Computed values

wurtzite CoO(0001) with 5.7 bridging OH per nm² (a model of native cobalt oxide), full inhibitor layer of aniline (bound by aniline + OH* → C6H6N* + H2O), 1.40 nm² cell, 3.6 molecules per nm²
functional: optB88-vdW//r2SCAN+rVV10
remark: r2SCAN+rVV10 missed its lab check on layers' densities and losses; this method nearly closes the oxide's gap
mean reaction energy, ΔE_rxn, per molecule: -0.19 eV

bare tungsten(110), full inhibitor layer of ethanol (bound by EtOH → C2H5O* + ½ H2), 1.48 nm² cell, 6.7 molecules per nm²
functional: r2SCAN+rVV10
remark: this method missed its lab check on layers' densities and losses
mean reaction energy, ΔE_rxn, per molecule: -1.44 eV
adsorption reaction energy of the weakest-bound molecule in the layer (negative = exothermic): -1.05 eV

amorphous SiO2 with 4.1 OH per nm², full inhibitor layer of benzaldehyde (bound by benzaldehyde + H* → C7H7O*), 1.45 nm² cell, 3.4 molecules per nm²
functional: ωB97M-V//r2SCAN+rVV10
remark: r2SCAN+rVV10 missed its lab check on layers' densities and losses; one patch of a glass that a learned potential made; the slab has a lower form; this layer may not form
mean reaction energy, ΔE_rxn, per molecule: -0.72 eV
adsorption reaction energy of the weakest-bound molecule in the layer (negative = exothermic): -0.64 eV

amorphous Al2O3 with 7.2 OH per nm², full inhibitor layer of benzenethiol (bound by PhSH + OH* → C6H5S* + H2O), 1.11 nm² cell, 2.7 molecules per nm²
functional: HSE06-D3(BJ)//r2SCAN+rVV10
remark: r2SCAN+rVV10 missed its lab check on layers' densities and losses; one patch of a glass that a learned potential made; the full layer is unfavourable at 200 °C and 100 Pa; the slab has a lower form
mean reaction energy, ΔE_rxn, per molecule: -0.26 eV
adsorption reaction energy of the weakest-bound molecule in the layer (negative = exothermic): 0.01 eV

hydroxylated m-ZrO2(-111), bridging OH coverage 4.5 nm⁻², full inhibitor layer of acetylacetone (enol) (bound by Hacac + OH* → C5H7O2* + H2O), 1.33 nm² cell, 3.0 molecules per nm²
functional: r2SCAN+rVV10
remark: this method missed its lab check on layers' densities and losses
mean reaction energy, ΔE_rxn, per molecule: -0.85 eV
adsorption reaction energy of the weakest-bound molecule in the layer (negative = exothermic): -0.53 eV

bare copper(111), full inhibitor layer of aniline (bound by aniline → C6H6N* + ½ H2), 1.48 nm² cell, 5.4 molecules per nm²
functional: optB88-vdW//r2SCAN+rVV10
remark: r2SCAN+rVV10 missed its lab check on layers' densities and losses; the full layer is unfavourable at 200 °C and 100 Pa
mean reaction energy, ΔE_rxn, per molecule: -0.22 eV
adsorption reaction energy of the weakest-bound molecule in the layer (negative = exothermic): 0.06 eV

bare cobalt(0001), full inhibitor layer of acetylacetone (enol) (bound by Hacac → C5H7O2* + ½ H2), 1.47 nm² cell, 2.7 molecules per nm²
functional: r2SCAN+rVV10
remark: this method missed its lab check on layers' densities and losses
mean reaction energy, ΔE_rxn, per molecule: -1.44 eV
adsorption reaction energy of the weakest-bound molecule in the layer (negative = exothermic): -1.10 eV

bare molybdenum(110), full inhibitor layer of benzoic acid (bound by PhCOOH → C7H5O2* + ½ H2), 1.54 nm² cell, 2.0 molecules per nm²
functional: RPBE//r2SCAN+rVV10
remark: r2SCAN+rVV10 missed its lab check on layers' densities and losses
mean reaction energy, ΔE_rxn, per molecule: -1.90 eV
adsorption reaction energy of the weakest-bound molecule in the layer (negative = exothermic): -2.30 eV

amorphous HfO2 with 6.7 OH per nm², full inhibitor layer of 2,2,6,6-tetramethyl-3,5-heptanedione (enol) (bound by Hthd + OH* → C11H19O2* + H2O), 1.19 nm² cell, 1.7 molecules per nm²
functional: optB88-vdW//r2SCAN+rVV10
remark: r2SCAN+rVV10 missed its lab check on layers' densities and losses; one patch of a glass that a learned potential made
mean reaction energy, ΔE_rxn, per molecule: -1.02 eV
adsorption reaction energy of the weakest-bound molecule in the layer (negative = exothermic): -1.06 eV

Ge(100)-(2×1) with H-Ge-Ge-H surface dimers (one H per dimer atom), full inhibitor layer of (dimethylamino)trimethylsilane (bound by SiMe3(NMe2) + H* → SiC3H9* + C2H7N), 1.28 nm² cell, 3.1 molecules per nm²
functional: r2SCAN+rVV10
remark: this method missed its lab check on layers' densities and losses; the full layer is unfavourable at 200 °C and 100 Pa; this layer may not form
mean reaction energy, ΔE_rxn, per molecule: 0.07 eV
adsorption reaction energy of the weakest-bound molecule in the layer (negative = exothermic): 0.36 eV

amorphous Ta2O5 with 4.7 OH per nm², full inhibitor layer of bis(dimethylamino)dimethylsilane (bound by SiMe2(NMe2)2 + H* → SiC4H12N* + C2H7N), 1.27 nm² cell, 3.1 molecules per nm²
functional: ωB97M-V//r2SCAN+rVV10
remark: r2SCAN+rVV10 missed its lab check on layers' densities and losses; one patch of a glass that a learned potential made; the slab has a lower form
mean reaction energy, ΔE_rxn, per molecule: -1.32 eV
adsorption reaction energy of the weakest-bound molecule in the layer (negative = exothermic): -1.07 eV

bare ruthenium(0001), full inhibitor layer of trimethylamine (bound by NMe3 → C3H8N* + ½ H2), 1.57 nm² cell, 3.2 molecules per nm²
functional: rev-vdW-DF2//r2SCAN+rVV10
remark: r2SCAN+rVV10 missed its lab check on layers' densities and losses
mean reaction energy, ΔE_rxn, per molecule: -0.75 eV
adsorption reaction energy of the weakest-bound molecule in the layer (negative = exothermic): -0.32 eV

TiN(111) covered by a complete O layer continuing the N sublattice, with H on one third of the O atoms, full inhibitor layer of trimethoxy(propyl)silane (bound by Si(nPr)(OMe)3 + H* → SiC5H13O2* + CH4O), 1.62 nm² cell, 1.8 molecules per nm²
functional: RPBE//r2SCAN+rVV10
remark: r2SCAN+rVV10 missed its lab check on layers' densities and losses
mean reaction energy, ΔE_rxn, per molecule: 0.57 eV
adsorption reaction energy of the weakest-bound molecule in the layer (negative = exothermic): 0.88 eV

a-Si3N4 with an areal density of 4.3 per nm² for NH2 and 4.3 per nm² for NH, full inhibitor layer of butyltrihydroxysilane (bound by Si(nBu)(OH)3 + NH2* → SiC4H11O3* + NH3), 1.16 nm² cell, 3.4 molecules per nm²
functional: rev-vdW-DF2//r2SCAN+rVV10
remark: r2SCAN+rVV10 missed its lab check on layers' densities and losses; one patch of a glass that a learned potential made; the slab has a lower form
mean reaction energy, ΔE_rxn, per molecule: -1.42 eV
adsorption reaction energy of the weakest-bound molecule in the layer (negative = exothermic): -1.49 eV

Cu2O(100) with a bridging OH density of 5.6 nm⁻², as a model of the native oxide on Cu, full inhibitor layer of trimethoxy(propyl)silane (bound by Si(nPr)(OMe)3 + H* → SiC5H13O2* + CH4O), 1.43 nm² cell, 2.1 molecules per nm²
functional: r2SCAN+rVV10
remark: this method missed its lab check on layers' densities and losses; this layer may not form
mean reaction energy, ΔE_rxn, per molecule: -0.85 eV
adsorption reaction energy of the weakest-bound molecule in the layer (negative = exothermic): -0.67 eV

bare C54-phase TiSi2(001), full inhibitor layer of bis(dimethylamino)dimethylsilane (bound by SiMe2(NMe2)2 → SiC4H12N* + C2H6N*), 1.57 nm² cell, 1.3 molecules per nm²
functional: RPBE//r2SCAN+rVV10
remark: r2SCAN+rVV10 missed its lab check on layers' densities and losses; the slab has a lower form
mean reaction energy, ΔE_rxn, per molecule: -0.10 eV
adsorption reaction energy of the weakest-bound molecule in the layer (negative = exothermic): 0.19 eV

hydroxylated hexagonal La2O3(0001), with 10.0 OH per nm², full inhibitor layer of butanethiol (bound by BuSH + OH* → C4H9S* + H2O), 1.20 nm² cell, 5.8 molecules per nm²
functional: ωB97M-V//r2SCAN+rVV10
remark: r2SCAN+rVV10 missed its lab check on layers' densities and losses; the slab has a lower form
mean reaction energy, ΔE_rxn, per molecule: -0.19 eV
adsorption reaction energy of the weakest-bound molecule in the layer (negative = exothermic): -0.07 eV

bare Pt(111), full inhibitor layer of acetylacetone (enol) (bound by Hacac → C5H7O2* + ½ H2), 1.67 nm² cell, 2.4 molecules per nm²
functional: RPBE//r2SCAN+rVV10
remark: r2SCAN+rVV10 missed its lab check on layers' densities and losses; the first product reacted further
mean reaction energy, ΔE_rxn, per molecule: 0.79 eV
adsorption reaction energy of the weakest-bound molecule in the layer (negative = exothermic): 1.23 eV

amorphous TiO2 with 4.1 OH/nm², full inhibitor layer of butanethiol (bound by BuSH + OH* → C4H9S* + H2O), 1.46 nm² cell, 2.7 molecules per nm²
functional: rev-vdW-DF2//r2SCAN+rVV10
remark: r2SCAN+rVV10 missed its lab check on layers' densities and losses; one patch of a glass that a learned potential made; the full layer is unfavourable at 200 °C and 100 Pa
mean reaction energy, ΔE_rxn, per molecule: 0.04 eV
adsorption reaction energy of the weakest-bound molecule in the layer (negative = exothermic): 0.13 eV

a-MoO3 with 4.1 OH/nm² (Mo native oxide model), full inhibitor layer of pyridine (bound by pyridine → C5H4N* + H*), 1.46 nm² cell, 2.0 molecules per nm²
functional: optB88-vdW//r2SCAN+rVV10
remark: r2SCAN+rVV10 missed its lab check on layers' densities and losses; its electronic state is in doubt; not fully relaxed; one more molecule would fit; one patch of a glass that a learned potential made; sensitive to the site; some protons have moved; this layer may not form
mean reaction energy, ΔE_rxn, per molecule: -1.17 eV
adsorption reaction energy of the weakest-bound molecule in the layer (negative = exothermic): -0.66 eV